Calculated properties

| Crystal | Space group | Case | Functional | Remark | ¹³C hyperfine tensor eigenvalue with the smallest absolute value [MHz] | Intermediate-magnitude principal value of the ¹³C hyperfine tensor [MHz] | Largest-magnitude principal value of the ¹³C hyperfine tensor [MHz] | Core spin-polarisation contribution to the ¹³C Fermi contact term [MHz] |
|---|---|---|---|---|---|---|---|---|
| 4H-SiC | P63mc | B on C's site next to Be on Si's site, 4H polytype, charge 0, spin 1/2, on the hexagonal site of Si and the quasi-cubic site of C, about Cs symmetry, nucleus: C with 4 Si at 1.89 to 1.90 Å, 2.95 Å from the atom with the most spin, mean of 2 alike | HSE06 | this charge is never the stable one; probably depends on the cell's size | -0.08 | 0.23 | 11.3 | -4.26 |
| diamond (C) | - | silicon–vacancy pair (VC–SiC), charge 0, spin 1, about D3d symmetry, nucleus: C with 4 C at 1.54 to 1.56 Å, 1.54 Å from the atom with the most spin, mean of 6 alike | HSE06 | - | -3.07 | -4.43 | -4.52 | 0.14 |